Calculated properties

- monoclinic hafnium oxide, pair made of a N atom occupying an O lattice site and a F interstitial, charge -1, spin 1/2, on the O site with 3 Hf at a mean 2.08 Å, about C1 symmetry, nucleus: F with 1 N at 2.15 Å, 3 Hf at 2.20 to 2.57 Å and 3 O at 2.34 to 2.46 Å, part of the defect, 2.15 Å from the atom with the most spin: HSE (remark: this charge is never the stable one; in a test radical the isotropic part was over 25% off the all-electron value) principal ¹⁹F hyperfine value (smallest in size) 417 MHz, principal ¹⁹F hyperfine value (middle in size) 421 MHz, principal ¹⁹F hyperfine value (largest in size) 866 MHz, core-polarization part of the isotropic ¹⁹F hyperfine coupling -96.6 MHz